Formula	Method	Remark	Result
β-Ga1.75In0.25O3/β-AlGa0.5In0.5O3 heterostructure, strained to β-Al0.5In0.5GaO3 (−201)	a dielectric-dependent hybrid+SOC	-	electron barrier from the first layer into the second 0.395 eV; theoretical first layer's gap 4.68 eV; theoretical second layer's gap 5.11 eV
Ge/Al0.9375Ga0.0625As0.5P0.375Sb0.125 on Ge(110)	HSE06+SOC	this method failed a lab check: barrier for electrons	electron barrier from the first layer into the second -0.0653 eV
GaAs0.75Sb0.25/In0.125Al0.625Ga0.25As on GaAs(001)	HSE06+SOC	-	electron barrier from the first layer into the second 0.233 eV; hole barrier from the first layer into the second 0.679 eV; theoretical first layer's gap 0.941 eV; theoretical second layer's gap 1.85 eV
β-Ga1.5In0.5O3/β-In0.5Al0.5GaO3 heterostructure, strained to β-In0.25Ga1.75O3 (001)	a dielectric-dependent hybrid+SOC	-	electron barrier from the first layer into the second 0.277 eV; theoretical first layer's gap 4.56 eV; theoretical second layer's gap 4.72 eV
In0.1875Al0.125Ga0.6875As/In0.5625Ga0.4375As0.3125P0.6875 heterostructure, strained to GaAs (001)	HSE06+SOC	-	electron barrier from the first layer into the second -0.0144 eV; hole barrier from the first layer into the second 0.223 eV; theoretical first layer's gap 1.23 eV; theoretical second layer's gap 1.44 eV
AlAs0.375P0.625/In0.4375Al0.5625As0.4375P0.5625 on GaAs(001)	HSE06+SOC	-	electron barrier from the first layer into the second 0.360 eV; hole barrier from the first layer into the second -0.252 eV; theoretical first layer's gap 1.90 eV; theoretical second layer's gap 2.00 eV
Al0.3125Ga0.6875As0.9375Sb0.0625/GaAs0.875Sb0.125 on InP(001)	HSE06+SOC	-	electron barrier from the first layer into the second -0.269 eV; hole barrier from the first layer into the second -0.205 eV; theoretical first layer's gap 1.04 eV; theoretical second layer's gap 0.569 eV
Ga0.1875In0.8125P/GaSb0.6875As0.3125 heterostructure, strained to InP (110)	HSE06+SOC	-	electron barrier from the first layer into the second 0.363 eV; hole barrier from the first layer into the second -0.980 eV; theoretical first layer's gap 1.31 eV; theoretical second layer's gap 0.693 eV